| compound | case | functional | remark | core-level Mo 3d5/2 binding energy (from the Fermi level, calibrated to one measured line) [eV] | core-level Mo 3d5/2 binding-energy shift (relative to the substrate's own line) [eV] | initial-state part of the Mo 3d5/2 shift (relative to the substrate's own line) [eV] | final-state (screening) part of the Mo 3d5/2 shift (relative to the substrate's own line) [eV] |
|---|---|---|---|---|---|---|---|
| Mo(110), with half a layer of O in threefold hollows (2×1) | surface Mo atom (bonded to O and 10 Mo, and to C of the adsorbate; 1.1 Å below the adsorbate-free surface's top heavy atom; one of 2 alike) beside intact adsorbed hexafluorobutadiene, coverage 0.89 per nm² | r²SCAN ΔSCF on r²SCAN+rVV10 geometries | its lab check passed, but had no case like this; a bond of the surface opens | 227.97 | 0.07 | 0.17 | -0.10 |